TiCoAl (space group P-62m), (10-10) slab, 13.9 Å film / PBEsol / density of states within about 0.2 eV of the Fermi level: 0.821 states/eV per atom / spin polarisation near the Fermi level: 4.06 % / largest spin moment on one atom: 0.283 μB
Hf2PdH2 (space group I4/mmm), (101) slab, 9.2 Å film / rMS-RPBEl / density of states within about 0.2 eV of the Fermi level: 0.631 states/eV per atom
PrCd2 (space group P6/mmm) / r2SCAN (remark: doubtful: it relaxed to a cell whose proportions differ from the given one's by over 8%) / density of states within about 0.2 eV of the Fermi level: 1.300 states/eV per atom / mean Fermi velocity: 2.242 10⁵ m/s / spin polarisation near the Fermi level: 70.08 % / largest spin moment on one atom: 2.275 μB
CoPt2Ni2Si4 (space group P3m1), (11-20) slab, 3.9 Å film / BEEF-vdW / density of states within about 0.2 eV of the Fermi level: 0.779 states/eV per atom
La2AuGe, (110)-oriented slab, about 10 Å thick (on the ordered crystal's own axes) / HSE06 / density of states within about 0.2 eV of the Fermi level: 0.618 states/eV per atom
Y6AsN2S2 (space group C2/m), (110) slab, 15.9 Å film / r2SCAN+D3(BJ) / density of states within about 0.2 eV of the Fermi level: 0.423 states/eV per atom
Ir3B2 (space group Fdd2), (010) surface, 12.0 Å film / BEEF-vdW / density of states within about 0.2 eV of the Fermi level: 0.614 states/eV per atom
SrMgPd2 (space group R-3m) / PBEsol / density of states within about 0.2 eV of the Fermi level: 0.406 states/eV per atom / mean Fermi velocity: 5.955 10⁵ m/s / shear modulus (Hill average): 25.92 GPa / Young's modulus (Hill average): 65.85 GPa / elastic constant C11: 103.0 GPa / elastic constant C12: 37.63 GPa
ScAgSn (space group P6_3mc) / PBEsol / density of states within about 0.2 eV of the Fermi level: 0.241 states/eV per atom
YRuSn2 (space group Cmcm) / PBEsol / density of states within about 0.2 eV of the Fermi level: 0.416 states/eV per atom
Sr3In4Ga2 (space group C2/m), (010) slab, 9.7 Å film / HSE06 / density of states within about 0.2 eV of the Fermi level: 0.525 states/eV per atom
Sc3Zn2In (space group P4/mmm) / r2SCAN / density of states within about 0.2 eV of the Fermi level: 0.660 states/eV per atom
Mg5In2Ga (space group I4/mmm), (100) slab, 4.5 Å film / optB88-vdW / density of states within about 0.2 eV of the Fermi level: 0.524 states/eV per atom
NiGe (space group P6/mmm) / r2SCAN / density of states within about 0.2 eV of the Fermi level: 0.599 states/eV per atom
BaMgPdAl (space group R3m), (11-20) slab, 4.5 Å film / r2SCAN+SOC / density of states within about 0.2 eV of the Fermi level: 0.985 states/eV per atom
Sr2Rh3Sb4 (space group Fmmm), (110) slab, 10.3 Å film / vdW-DF3-opt2 / density of states within about 0.2 eV of the Fermi level: 0.541 states/eV per atom